Calculated properties

| Compound | Symmetry | System | experimental value | Theory | Result |
|---|---|---|---|---|---|
| BaLaSbO | P4/nmm | - | - | r2SCAN+rVV10 | density 6.00 g/cm³; energy above competing phases 58 meV/atom; cohesive energy 5.34 eV/atom; states at Fermi level 0.15 per eV per atom |
| Tl2HgSnTe4 | I-42m | - | - | r2SCAN | density 7.58 g/cm³; energy above competing phases -6 meV/atom; cohesive energy 2.42 eV/atom |
| ordered K0.2Na0.8F | C2/m | - | - | r2SCAN+U | density 2.79 g/cm³; energy above competing phases 34 meV/atom |
| TlPbF3 | Pna21 | - | - | r2SCAN+rVV10 | density 8.12 g/cm³; cohesive energy 3.88 eV/atom |
| BaRuOsO6 | P2/m | - | - | r2SCAN | density 6.40 g/cm³; cohesive energy 5.34 eV/atom |
| Mg2Ni3P | R-3m | - | - | PBE | density 5.44 g/cm³; energy above competing phases -41 meV/atom; cohesive energy 3.95 eV/atom; states at Fermi level 0.59 per eV per atom |
| Na3GaTeO6 | C2 | - | - | r2SCAN | density 4.71 g/cm³; energy above competing phases 33 meV/atom; cohesive energy 4.03 eV/atom |
| Co16C | Im-3m | - | - | r2SCAN | density 8.87 g/cm³; cohesive energy 4.81 eV/atom; states at Fermi level 0.69 per eV per atom |
| β-Ni2P2O7 | - | - | density = 4.1698 g/cm³ (β, single crystal, 853 K, X-ray density, high-temperature Weissenberg X-ray) | r2SCAN+U | density 4.18 g/cm³ |
| Hf5Ga3 | P63/mcm | - | - | r2SCAN | density 11.74 g/cm³; energy above competing phases -13 meV/atom; cohesive energy 5.55 eV/atom; states at Fermi level 0.67 per eV per atom |
| CaCO3 | R3m | - | CaCO3 (R-3c): cohesive energy = 2850 kJ/mol, or 5.908 eV per atom (standard enthalpy of atomization); CaCO3 (calcite, R-3c): density = 2.7 g/cm³ | r2SCAN | density 2.93 g/cm³; energy above competing phases 55 meV/atom; cohesive energy 6.02 eV/atom |
| BaYb2Au2Sb2 | Immm | NM calculation | - | PBE | density 9.22 g/cm³; cohesive energy 3.27 eV/atom; states at Fermi level 1.07 per eV per atom |